First-principles data

| formula | symmetry | case | theory | result |
|---|---|---|---|---|
| RbAlS2 | C2/c | - | HSE06+BSE | reflectance at 589 nm 11.78 %; refractive index n (λ = 589 nm) 2.045 |
| monoclinic AgSrBaB2S6 | Cm, No. 8 | - | DFT-r2SCAN | reflectance at 589 nm 9.838 %; refractive index n (λ = 589 nm) 1.875; extinction coefficient κ (λ = 589 nm) 0.230; refractive index n (λ = 193 nm) 2.386; extinction coefficient κ (λ = 193 nm) 1.283 |
| orthorhombic molybdenum thallium oxide (MoTlO4) | Cmmm, No. 65 | - | DFT-r2SCAN | reflectance at 589 nm 21.27 %; refractive index n (λ = 589 nm) 2.699; extinction coefficient κ (λ = 589 nm) 0.176; refractive index n (λ = 193 nm) 1.561; extinction coefficient κ (λ = 193 nm) 0.935 |
| monoclinic Se8Te3O | C2, No. 5 | - | M06-2X | reflectance at 589 nm 30.10 %; refractive index n (λ = 589 nm) 3.431; extinction coefficient κ (λ = 589 nm) 0.000; refractive index n (λ = 193 nm) 1.869; extinction coefficient κ (λ = 193 nm) 3.611 |
| Ir3Ni3GeSi5 | Pmm2 | - | DFT-PBEsol | reflectance at 589 nm 48.35 %; refractive index n (λ = 589 nm) 3.549; extinction coefficient κ (λ = 589 nm) 2.606; refractive index n (λ = 193 nm) 2.235; extinction coefficient κ (λ = 193 nm) 2.505 |
| cubic scandium carbide (Sc4C3) | I-43d, No. 220 | Mo at the Sc position (MoSc), 1 of 16 replaced | DFT-r2SCAN | reflectance at 589 nm 43.43 %; refractive index n (λ = 589 nm) 4.056; extinction coefficient κ (λ = 589 nm) 1.765; refractive index n (λ = 193 nm) 2.090; extinction coefficient κ (λ = 193 nm) 1.891 |
| orthorhombic Hf-Ti-Au-Zn compound HfTiAu8Zn6 | Cmmm, No. 65 | - | DFT-PBEsol | reflectance at 589 nm 65.90 %; refractive index n (λ = 589 nm) 2.057; extinction coefficient κ (λ = 589 nm) 3.844; refractive index n (λ = 193 nm) 1.417; extinction coefficient κ (λ = 193 nm) 1.672 |
| monoclinic Mn-Ir-Ni compound Mn2Ir2Ni5 | C2/m, No. 12 | - | DFT-r2SCAN | reflectance at 589 nm 65.51 %; refractive index n (λ = 589 nm) 3.285; extinction coefficient κ (λ = 589 nm) 4.443; refractive index n (λ = 193 nm) 1.189; extinction coefficient κ (λ = 193 nm) 2.059 |